Computed values

Crystal, Space group, Functional, Remark, Result
hafnium niobium nickel germanide HfNbNiGe2, No. 12, PBEsol, -, density of states N(E) averaged over approximately EF ± 0.4 eV 0.501 states/eV per atom
intermetallic CaAg4Zn2, No. 139, PET-OMat-S (machine-learned potential), without LO-TO splitting, highest phonon wavenumber at q = 0 (without LO–TO splitting) 179 cm-1